Simulation summary

We ran AMSET without the carriers' screening of phonons (r²SCAN's bands fitted to HSE06's, with spin-orbit coupling) on CuZn2GaTe4 [I-42m] and found that its share of polar phonons in the pure crystal's scattering of holes at 300 K is 94 %, its ratio of the best axis's peak power factor with holes at 300 K by AMSET to the worst axis's at that doping is 1.0, its peak power factor with holes at 300 K by AMSET along the best axis is 11.7 μW/(cm K²), its conductivity with 10¹⁹ holes per cm³ at 300 K by AMSET is 139 S/cm and its mobility with 10¹⁹ holes per cm³ at 300 K by AMSET is 87 cm²/(V s).

We ran AMSET without the carriers' screening of phonons (r²SCAN's bands fitted to HSE06's, with spin-orbit coupling) on MgGa2N2 [R-3m] and found that its share of polar phonons in the pure crystal's scattering of holes at 300 K is 63 %, its ratio of the best axis's peak power factor with holes at 300 K by AMSET to the worst axis's at that doping is 21.8, its peak power factor with holes at 300 K by AMSET along the best axis is 46.2 μW/(cm K²), its conductivity with 10¹⁹ holes per cm³ at 300 K by AMSET is 93 S/cm and its mobility with 10¹⁹ holes per cm³ at 300 K by AMSET is 58 cm²/(V s).

We ran AMSET without the carriers' screening of phonons (r²SCAN's bands fitted to HSE06's, with spin-orbit coupling) on Ag2MgGeSe4 [I-4] and found that its share of polar phonons in the pure crystal's scattering of holes at 300 K is 84 %, its ratio of the best axis's peak power factor with holes at 300 K by AMSET to the worst axis's at that doping is 1.2, its peak power factor with holes at 300 K by AMSET along the best axis is 5.0 μW/(cm K²), its conductivity with 10¹⁹ holes per cm³ at 300 K by AMSET is 30 S/cm and its mobility with 10¹⁹ holes per cm³ at 300 K by AMSET is 19 cm²/(V s).

When MgZnS2 [P-4m2] is calculated with AMSET without the carriers' screening of phonons (r²SCAN's bands fitted to HSE06's, with spin-orbit coupling), the share of polar phonons in the pure crystal's scattering of holes at 300 K is 82 %, the ratio of the best axis's peak power factor with holes at 300 K by AMSET to the worst axis's at that doping is 1.1, the peak power factor with holes at 300 K by AMSET along the best axis is 7.6 μW/(cm K²), the conductivity with 10¹⁹ holes per cm³ at 300 K by AMSET is 15 S/cm and the mobility with 10¹⁹ holes per cm³ at 300 K by AMSET is 9 cm²/(V s).

When MgSnP2 [I-42d] is calculated with AMSET without the carriers' screening of phonons (r²SCAN's bands fitted to HSE06's, with spin-orbit coupling), the share of polar phonons in the pure crystal's scattering of holes at 300 K is 90 %, the ratio of the best axis's peak power factor with holes at 300 K by AMSET to the worst axis's at that doping is 1.1, the peak power factor with holes at 300 K by AMSET along the best axis is 14.7 μW/(cm K²), the conductivity with 10¹⁹ holes per cm³ at 300 K by AMSET is 74 S/cm and the mobility with 10¹⁹ holes per cm³ at 300 K by AMSET is 46 cm²/(V s).